Computed values

## NbP in I41md, +3% uniaxial strain along [001]
GGA-PBE results
E(ε) − E(0): 8.688 meV per atom
uniaxial stress (+ tensile, − compressive): 5.628 GPa

## Ba2Sr2MoRuO8 in No. 38, -2% (001) biaxial strain
SevenNet-l3i5 (machine-learned potential) results
E(ε) − E(0): 9.258 meV per atom
average in-plane stress (tensile positive): -5.009 GPa

## YScIn2N4 in No. 166, -1.5% strain applied along the [11-20] axis
MACE-MPA-0 (machine-learned potential) results
E(ε) − E(0): 2.113 meV per atom
uniaxial stress (+ tensile, − compressive): -3.516 GPa

## ordered W0.25Mo0.75Te2 in No. 187, +1% strain applied along the [0001] axis
rev-vdW-DF2 results
E(ε) − E(0): 0.251 meV per atom
uniaxial stress (+ tensile, − compressive): 0.405 GPa